Calculated properties

Task: estimate the DD-PBE0 + transition-state theory with r2SCAN prefactors result for V_O in a-In-Zn-O (In:Zn = 2:1) (168-atom sample no. 1) (remark: a learned potential made the glass; not checked against measurements).
Answer: activation energy of the defect's diffusivity (charge +2, 100 to 400 °C) 0.84 eV and log10 of the diffusivity's Arrhenius prefactor in cm²/s (charge +2, 100 to 400 °C) -0.6

Q: What does r2SCAN + transition-state theory give for H_i in a melt-quenched a-InGaZnO4 model, dT/dt = -3 K/ps during the quench (mean over samples) (remark: a learned potential made the glass; the activation energy is too high, to judge by measurements)?
A: The activation energy of the defect's diffusivity (charge +1, 100 to 400 °C) is 1.20 eV.

Q: What does r2SCAN + transition-state theory give for interstitial H in amorphous In-Ga-Zn oxide (In:Ga:Zn = 10:1:1) (177-atom sample no. 4) (remark: a learned potential made the glass; the activation energy is too high, to judge by measurements)?
A: The activation energy of the defect's diffusivity (charge +1, 100 to 400 °C) is 1.34 eV and the log10 of the diffusivity's Arrhenius prefactor in cm²/s (charge +1, 100 to 400 °C) is -2.1.

Task: estimate the DD-PBE0 + transition-state theory with r2SCAN prefactors result for hydrogen interstitial defect in amorphous In-Ga-Zn oxide of metal composition In:Ga:Zn = 2:3:1 (174-atom sample no. 3) (remark: a learned potential made the glass; the activation energy is too high, to judge by measurements).
Answer: activation energy of the defect's diffusivity (charge +1, 100 to 400 °C) 1.16 eV and log10 of the diffusivity's Arrhenius prefactor in cm²/s (charge +1, 100 to 400 °C) -1.6

Q: What does HSE06 + transition-state theory with r2SCAN prefactors give for O vacancy in amorphous In–Ga–Zn–O with a cation ratio In:Ga:Zn of 5:1:3 (168-atom sample no. 4) (remark: a learned potential made the glass; not checked against measurements; corrected for the glass's own relaxation)?
A: The activation energy of the defect's diffusivity (charge +2, 100 to 400 °C) is 1.73 eV and the log10 of the diffusivity's Arrhenius prefactor in cm²/s (charge +2, 100 to 400 °C) is -1.2.

Task: estimate the HSE06 (relaxed in HSE06) + transition-state theory with r2SCAN prefactors result for H interstitial defect in amorphous In2O3 (180-atom sample no. 3) (remark: a learned potential made the glass; the activation energy is too high, to judge by measurements).
Answer: activation energy of the defect's diffusivity (charge +1, 100 to 400 °C) 1.26 eV and log10 of the diffusivity's Arrhenius prefactor in cm²/s (charge +1, 100 to 400 °C) -1.6

Q: What does r2SCAN + transition-state theory give for interstitial H in non-crystalline Ga-Zn oxide of metal ratio Ga:Zn = 5:1 (174-atom sample no. 3) (remark: a learned potential made the glass; the activation energy is too high, to judge by measurements)?
A: The activation energy of the defect's diffusivity (charge +1, 100 to 400 °C) is 1.30 eV and the log10 of the diffusivity's Arrhenius prefactor in cm²/s (charge +1, 100 to 400 °C) is -1.1.

Q: What does HSE06 (relaxed in HSE06) + transition-state theory with r2SCAN prefactors give for O vacancy in amorphous In–Ga–Zn–O with a cation ratio In:Ga:Zn of 1:3:6 (154-atom sample no. 8) (remark: a learned potential made the glass; not checked against measurements)?
A: The activation energy of the defect's diffusivity (charge +2, 100 to 400 °C) is 1.10 eV and the log10 of the diffusivity's Arrhenius prefactor in cm²/s (charge +2, 100 to 400 °C) is -1.5.

Q: What does HSE06 (relaxed in HSE06) + transition-state theory with r2SCAN prefactors give for V_O in a-In-Ga-O (In:Ga = 3:1) (180-atom sample no. 8) (remark: a learned potential made the glass; not checked against measurements; the highest saddle's energy is only estimated; corrected for the glass's own relaxation)?
A: The activation energy of the defect's diffusivity (charge +2, 100 to 400 °C) is 1.62 eV and the log10 of the diffusivity's Arrhenius prefactor in cm²/s (charge +2, 100 to 400 °C) is 0.5.

Task: estimate the r2SCAN + transition-state theory result for O vacancy in amorphous In–Ga–Zn–O with a cation ratio In:Ga:Zn of 3:1:1 (168-atom sample no. 4) (remark: a learned potential made the glass; not checked against measurements; the highest saddle's energy is only estimated).
Answer: activation energy of the defect's diffusivity (charge +2, 100 to 400 °C) 1.25 eV and log10 of the diffusivity's Arrhenius prefactor in cm²/s (charge +2, 100 to 400 °C) -2.7

Task: estimate the DD-PBE0 + transition-state theory with r2SCAN prefactors result for hydrogen interstitial defect in amorphous In-Ga-Zn oxide of metal composition In:Ga:Zn = 4:1:1 (mean over samples) (remark: a learned potential made the glass; the activation energy is too high, to judge by measurements).
Answer: activation energy of the defect's diffusivity (charge +1, 100 to 400 °C) 1.37 eV